[r2SCAN] Mg5Au6Ga in C2/m, neutral gallium-on-magnesium antisite (next to 8 Au, 2 Ga and 4 Mg), 24 atoms per supercell: average outward relaxation of the first-neighbor shell around the defect = -0.004 Å, maximum atomic displacement in the host lattice = 0.089 Å
[PBEsol] MgTa3Fe8 in P3m1, neutral missing tantalum atom (next to 12 Fe, 1 Mg and 3 Ta), 36 atoms per supercell: average outward relaxation of the first-neighbor shell around the defect = -0.035 Å, maximum atomic displacement in the host lattice = 0.221 Å
[HSE06] ordered CdS0.375Se0.625 in P3m1, neutral missing selenium atom (site 1 of 5), 48 atoms per supercell: average outward relaxation of the first-neighbor shell around the defect = -0.449 Å, maximum atomic displacement in the host lattice = 0.584 Å
[rVV10] TaV3Te8 in P-6m2, neutral missing tellurium atom (site 2 of 4), 36 atoms per supercell: average outward relaxation of the first-neighbor shell around the defect = 0.537 Å, maximum atomic displacement in the host lattice = 1.798 Å